Calculated properties

Q: What does DFT-PBEsol give for Pd segregated to the Σ3(110) twist grain boundary of bcc Mo (one solute per 0.84 nm² of boundary area) (remark: only its sign in r2SCAN was checked against measurements)?
A: The Rice-Wang ΔW$_{sep}$ per solute, no solute migration to a better surface site after cleavage (< 0 embrittling) is -0.72 eV.

Task: estimate the DFT-PBEsol result for Ge at the Σ5 (210)[001] symmetric tilt grain boundary in fcc Cu (one solute atom per 0.86 nm²) (remark: only its sign in r2SCAN was checked against measurements).
Answer: free-surface minus interface segregation energy per solute atom (Rice-Wang, negative = embrittling), with the most stable site on either fracture surface -0.51 eV